According to HSE06@PBE, carbon dioxide (P6_322, No. 182) has a calculated lowest direct bandgap of 8.065 eV.

At the PBEsol level, ordered Ge0.2Si0.8 (R-3m, No. 166) shows a calculated lowest direct bandgap of 1.220 eV.

According to HSE06, Al2BiGaSb4 (P-4m2, No. 115) has a calculated lowest direct bandgap of 0.792 eV.

At the HSE06@PBE level, NbSe2Br2 (C2/m) shows a calculated lowest direct bandgap of 1.274 eV.

According to PBEsol, ordered Hf0.5Ti0.5O2 (Pc, No. 7) (-1.6% biaxial strain in the (001) plane) has a calculated lowest direct bandgap of 3.063 eV.

At the PBE0@PBE level, Ba2F12TaY (C222, No. 21) shows a calculated lowest direct bandgap of 8.127 eV.

At the r²SCAN level, In2PSb (R3m) (+1.5% shear strain between [1-100] and [11-20]) (remark: doubtful: the gap is so narrow that the bands may be crossed or inverted) shows a calculated lowest direct bandgap of 0.037 eV.

At the HSE06@PBE level, HfO8Si3 (C2/m, No. 12) shows a calculated lowest direct bandgap of 5.514 eV.

According to GW (G0W0@PBE), Cd2MgS2Se (P3m1, No. 156) has a calculated lowest direct bandgap of 1.930 eV.

According to GW (G0W0@PBE), monoclinic silver carbonate (-2.4% uniaxial strain along [010]) has a calculated lowest direct bandgap of 2.549 eV.

At the HSE06@PBE level, Cs4CdPb3Br12 (Im-3m) shows a calculated lowest direct bandgap of 3.019 eV.

According to WC, ClHRb2 (P4/mbm, No. 127) has a calculated lowest direct bandgap of 3.354 eV.

According to LDA, Al3P2Sb (P3m1) (remark: doubtful: the gap is so narrow that the bands may be crossed or inverted) has a calculated lowest direct bandgap of 0.722 eV.

At the GW (G0W0@PBE) level, ordered Sc0.5In0.5N (R-3m, No. 166) shows a calculated lowest direct bandgap of 3.338 eV.

According to HSE06@PBE, LuO7Si2Y (C2, No. 5) (+0.8% uniaxial strain along [001]) has a calculated lowest direct bandgap of 6.657 eV.

At the PBE0@PBE level, wurtzite magnesium telluride (-1% biaxial strain in the (0001) plane) shows a calculated lowest direct bandgap of 3.838 eV. As measured, unstrained MgTe (β, wurtzite, P63mc) has a band gap of 3.49 eV (direct).